{"formula": "RhCo₁₁", "sg": "Pmm2, orthorhombic", "case": "pressurized to 15 GPa", "xc": "DFT-PBEsol", "volume [Å³/atom]": 10.1}
{"formula": "GeSi₂O₆", "sg": "C2, monoclinic", "case": "under uniaxial strain of -1% in the [001] direction", "xc": "DFT-PBE", "remark": "without LO-TO splitting", "highest optical phonon frequency at Γ [cm⁻¹]": 1083}